DFT results

1. ScNa2CPO7 in P2_1/m, No. 11: HSE06 calculated widest gap near the Fermi level 6.561 eV, calculated gap between filled and empty levels 6.561 eV
2. Ge3N4 in I-43d, No. 220, point defect Va(Ge) (q = 0), 28-atom simulation cell: PBE0 (remark: doubtful) calculated widest gap near the Fermi level 2.340 eV
3. ordered Mg0.5Zn0.5Sn0.5Ge0.5O3 in R3, No. 146, point defect Cd(Mg), site fraction 1/4: PW91 calculated widest gap near the Fermi level 2.135 eV, calculated gap between filled and empty levels 2.135 eV
4. ordered WS1.5Se0.5 in Pmm2, No. 25, point defect P(Se), site fraction 1/4: PBE+D3(BJ) calculated widest gap near the Fermi level 0.555 eV, calculated gap between filled and empty levels 0.000 eV
5. MoSTe, free-standing 2D crystal: HSE06 calculated widest gap near the Fermi level 1.547 eV, calculated gap between filled and empty levels 1.547 eV
6. ordered Hf0.25Zr0.75O2 in I-42m, No. 121, point defect Y(Zr) (site 1 of 2), site fraction 1/12: r2SCAN+D3(BJ) calculated widest gap near the Fermi level 4.651 eV, calculated gap between filled and empty levels 0.000 eV
7. ordered Hg0.5Zn0.5S in P6_3mc, No. 186, point defect In(Hg), site fraction 1/8: WC calculated widest gap near the Fermi level 0.318 eV, calculated gap between filled and empty levels 0.000 eV
8. ZnCd5SSe5 in P3m1, No. 156, point defect Va(Cd) (q = 0) (site 3 of 5), 36-atom simulation cell: HSE06 (remark: doubtful: the moment doesn't fit the electron count, so bands are partly filled on this k-mesh) calculated widest gap near the Fermi level 1.073 eV, calculated gap between filled and empty levels 0.000 eV, net spin moment of the cell 1 μB, largest spin moment on one atom 0.137 μB
9. ordered Ge0.5Si2.5N4 in Pm, No. 6, point defect O(N) (site 6 of 8), site fraction 1/24: HSE06 calculated widest gap near the Fermi level 4.658 eV, calculated gap between filled and empty levels 0.000 eV
10. GeSb2Se2Te2 in R3m, No. 160: LDA calculated widest gap near the Fermi level 0.387 eV, calculated gap between filled and empty levels 0.387 eV
11. BiSbSe2Te, free-standing 2D crystal: HSE06+D3(BJ) calculated widest gap near the Fermi level 1.243 eV, calculated gap between filled and empty levels 1.243 eV
12. magnesite (MgCO3), point defect N(O), site fraction 1/18: HSE06@PBE calculated widest gap near the Fermi level 3.194 eV, calculated gap between filled and empty levels 3.097 eV, net spin moment of the cell 1 μB, largest spin moment on one atom 0.288 μB